Relaxed structures from a DFT study of these cases:
- the reaction Hf(NMe2)3* + F* + HNMe2(g) → Hf(NMe2)4* + HF(g) at a top Hf atom (originally bonded to 6 F) on amorphous HfF4
- the reaction Hf(NMe2)4* → Hf vacancy + Hf(NMe2)4(g) at a top Hf atom (originally bonded to 6 F) on amorphous HfF4
- the reaction Hf* + 4 F* → Hf vacancy + HfF4(g) at a top Hf atom (originally bonded to 6 F) on amorphous HfF4
- the reaction Hf* + 4 F* + 4 HNMe2(g) → Hf vacancy + Hf(NMe2)4(g) + 4 HF(g) at a top Hf atom (originally bonded to 6 F) on amorphous HfF4
- the reaction Hf(NMe2)3* + F* + Ga(NMe2)3(g) → Hf(NMe2)4* + GaF(NMe2)2(g) at a top Hf atom (originally bonded to 6 F) on amorphous HfF4
- the reaction Hf* + 4 F* + 4 Ga(NMe2)3(g) → Hf vacancy + Hf(NMe2)4(g) + 4 GaF(NMe2)2(g) at a top Hf atom (originally bonded to 6 F) on amorphous HfF4
- a top Hf atom (originally bonded to 6 F) carrying 3 NMe2 (the surface has 3 F fewer) on amorphous HfF4
- a top Hf atom (originally bonded to 6 F) carrying 4 NMe2 (the surface has 4 F fewer) on amorphous HfF4

They can include metastable forms and reference structures, such as a clean host or a free molecule. Learned potentials proposed many of the starting structures, and made any amorphous part.

A slab (C8F80H24Hf21N4), relaxed in r2SCAN+rVV10 with the first 41 atoms held:
137
Lattice="11.8 0 0 0 11.8 0 0 0 30" pbc="T T F"
F 5.717 9.584 6
F 1.492 7.548 6.907
F 9.397 2.659 7.144
F 1.214 11.111 7.293
F 5.964 4.958 7.647
F 2.848 3.16 7.697
F 9.274 11.02 7.718
F 5.382 11.571 7.737
F 3.58 6.214 7.822
F 3.494 8.928 7.803
Hf 5.394 9.531 7.841
F 5.854 7.575 8.051
F 11.416 1.073 8.326
F 5.754 2.096 8.572
F 0.294 3.442 8.555
F 7.288 9.639 8.612
F 8.407 6.707 8.658
Hf 2.073 7.484 8.687
Hf 10.201 2.698 8.822
F 10.072 4.825 8.817
F 11.653 7.276 8.796
F 3.118 0.094 8.944
F 1.584 5.478 9.087
Hf 5.205 5.897 9.073
Hf 1.021 11.507 9.11
F 1.482 9.423 9.271
Hf 2.189 3.504 9.42
Hf 8.826 10.73 9.517
Hf 5.036 0.693 9.615
F 9.318 0.978 9.594
F 9.474 8.8 9.646
Hf 9.971 6.732 9.745
F 4.931 10.3 9.732
F 11.016 10.793 9.744
F 8.427 3.249 9.844
F 3.878 7.447 9.807
F 1.375 1.622 9.867
F 7.02 11.754 9.894
F 3.743 4.77 10.005
F 3.712 2.307 10.123
F 6.196 4.356 10.172
F 6.171 6.859 10.612
F 1.487 7.397 10.713
F 10.856 2.745 10.848
F 10.968 5.364 10.997
F 1.675 11.186 11.117
F 6.01 1.916 11.169
F 1.326 3.79 11.313
F 8.671 6.606 11.271
F 7.458 8.978 11.437
F 4.081 0.219 11.489
Hf 7.345 3.403 11.553
F 11.033 7.748 11.552
F 9.039 11.027 11.601
F 8.393 1.629 12.048
F 9.146 4.069 12.149
F 11.322 0.287 12.159
F 6.916 5.179 12.428
Hf 7.111 7.361 12.446
Hf 11.299 3.978 12.512
F 2.957 6.828 12.536
F 2.156 9.228 12.543
Hf 0.969 7.582 12.627
Hf 2.778 11.164 12.795
F 0.757 5.645 12.876
F 4.476 10.025 12.879
Hf 9.697 0.45 13.135
F 2.281 1.331 13.118
F 5.303 6.834 13.243
F 3.952 4.475 13.323
F 10.491 2.334 13.411
F 6.748 2.926 13.51
F 4.532 1.499 13.787
F 1.102 3.341 13.793
F 8.417 7.075 13.781
F 11.692 8.741 13.83
F 6.586 8.889 13.87
F 6.387 11.517 13.925
F 10.569 4.874 14.024
F 9.686 10.386 14.038
F 1.107 10.983 14.004
Hf 3.034 2.876 14.36
Hf 3.681 6.323 14.415
F 8.282 1.094 14.605
F 1.817 7.174 14.601
F 3.461 11.047 14.78
F 10.831 0.438 14.883
F 4.043 8.389 14.887
Hf 5.289 10.045 14.894
Hf 6.313 1.606 15.02
H 10.166 7.086 15.019
F 2.67 4.731 15.303
Hf 11.398 10.282 15.401
F 4.864 3.07 15.454
F 4.946 6.07 15.797
F 2.499 1.996 15.923
H 11.696 6.991 15.928
H 8.456 8.449 15.873
C 10.644 7.26 15.981
F 5.438 0.074 16.062
F 1.212 9.381 16.214
N 10.488 8.668 16.401
F 6.034 9.367 16.488
H 1.428 0.04 16.578
F 7.06 2.216 16.629
C 9.058 8.932 16.646
H 8.832 10.004 16.614
H 10.167 6.6 16.708
H 0.241 1.318 16.859
C 0.62 0.367 17.241
H 3.109 10.348 17.201
N 11.35 11.161 17.323
H 9.74 0.75 17.439
H 1.925 5.728 17.444
H 8.733 8.565 17.625
H 2.703 7.244 17.963
C 10.209 11.754 18.033
H 1.082 0.528 18.22
H 11.38 5.284 18.165
Hf 0.254 9.041 18.241
C 1.979 6.476 18.251
C 3.233 10.285 18.284
H 9.465 11.004 18.288
N 0.684 7.064 18.519
H 4.095 9.633 18.493
H 3.495 11.29 18.647
C 11.531 6.056 18.935
N 2.029 9.779 18.891
H 10.551 0.395 18.974
H 2.38 5.957 19.134
H 10.56 6.506 19.157
F 10.714 9.245 19.599
H 0.074 5.543 19.845
C 2.186 9.62 20.33
H 3.003 8.925 20.569
H 1.274 9.219 20.785
H 2.402 10.578 20.823
